C6H6S6 (P21/c, #14)
functional: rVV10
electron band mass: 1.43 m0

Sr2NF (strontium nitride fluoride) (Fd-3m, #227)
functional: PBEsol
electron band mass: 0.34 m0

MgCd5STe5 (Pmm2, #25)
functional: PBEsol
electron band mass: 0.09 m0

Cd3Se2S (Pm, #6)
functional: r²SCAN
electron band mass: 0.11 m0

Hg3Pb3S2Se4 (Cm, #8)
functional: r²SCAN
electron band mass: 0.32 m0

C6H17SbN2O5 (P-1, #2)
functional: rVV10
electron band mass: 1.25 m0

TiMn2ZnO6 (R3, #146), -0.75% equibiaxial strain in (0001)
functional: HSE06
remark: doubtful
electron band mass: 2.41 m0

C5H8Se3 (C2/c, #15)
functional: rVV10
electron band mass: 2.46 m0